Computed values

With r2SCAN+rVV10, we obtain for the reaction O-H* + SiI4 → O-SiI3* + HI (first ligand exchange) on amorphous SiO$_{2}$ with a surface OH density of 4.1 nm⁻² (lateral cell size 1.45 nm²) (remark: one patch of a glass that a learned potential made) a TS bond length of the new H-I bond of 2.89 angstrom, a TS bond length of the new Si-O bond of 1.93 angstrom, a TS bond length of the new H-O bond of 1.43 angstrom, a transition-state O-H bond length, shorter of the two bonds broken of 0.98 angstrom, a transition-state O-H bond length, longer of the two bonds broken of 1.05 angstrom and a TS bond length of the scissile Si-I bond of 2.69 angstrom.